Simulation summary

PBEsol run on MnCs2Te2 (C2/c, No. 15), Ag-for-Mn substitution (Ag_Mn), 1 of 6 replaced finished: total magnetization of the cell = 4 μB, largest local magnetic moment (spin contribution) = 4.299 μB
PBEsol run on vacancy-ordered double perovskite SnRb2Cl6, Ga-for-Sn substitution (Ga_Sn), 1 of 4 replaced (remark: doubtful) finished: total magnetization of the cell = 0.500 μB, largest local magnetic moment (spin contribution) = 0.048 μB
optB88-vdW run on AlB2P3 (P3m1), Pb substituting for Al, 1 in 4 (remark: doubtful) finished: total magnetization of the cell = 0.282 μB, largest local magnetic moment (spin contribution) = 0.056 μB
LDA run on SnGe7Si4 (P3m1, No. 156), neutral Ge-site vacancy (V_Ge) (site 2 of 7), 36 atoms/cell (remark: doubtful) finished: total magnetization of the cell = 0.300 μB, largest local magnetic moment (spin contribution) = 0.046 μB
PBE+D3(BJ) run on ordered CsGeBr1.5I1.5 (Cm, No. 8), neutral Br-site vacancy (V_Br) (next to 1 Ge), 30 atoms/cell (remark: doubtful) finished: total magnetization of the cell = 0.328 μB, largest local magnetic moment (spin contribution) = 0.119 μB
LAK run on Na3OCl (Pm-3m), Pb substituting for Na, 1 in 24 finished: total magnetization of the cell = 1 μB, largest local magnetic moment (spin contribution) = 0.274 μB
PBE run on GeSi2 (P3m1, No. 156), Al-for-Ge substitution (Al_Ge) (site 2 of 2), 1 of 8 replaced (remark: doubtful) finished: total magnetization of the cell = 0.196 μB, largest local magnetic moment (spin contribution) = 0.012 μB
PBEsol run on InGaO3 (R32), Pb substituting for Ga, 1 in 8 (remark: doubtful) finished: total magnetization of the cell = 0.481 μB, largest local magnetic moment (spin contribution) = 0.111 μB
LDA run on V3Al3N8 (R3, No. 146), C-for-N substitution (C_N) (next to 3 Al), dopant: C, 12.5% (remark: doubtful) finished: total magnetization of the cell = 0.000 μB, largest local magnetic moment (spin contribution) = 0.000 μB
LDA run on ordered Ga0.5Al0.5P0.375As0.625 (Pm, No. 6), neutral Al-site vacancy (V_Al) (site 4 of 4), 32 atoms/cell (remark: doubtful: the moment doesn't fit the electron count, so bands are partly filled on this k-mesh) finished: total magnetization of the cell = 0.670 μB, largest local magnetic moment (spin contribution) = 0.240 μB
PBE+D4 run on ZnGaAlO4 (Imma, No. 74), Au-for-Zn substitution (Au_Zn), 1 of 4 replaced finished: total magnetization of the cell = 1 μB, largest local magnetic moment (spin contribution) = 0.500 μB
PBE+D3(BJ) run on ordered Hf0.5Ti0.5Cl4 (P2, No. 3), Se-for-Cl substitution (Se_Cl) (site 4 of 4), 1 of 24 replaced finished: total magnetization of the cell = 1 μB, largest local magnetic moment (spin contribution) = 0.472 μB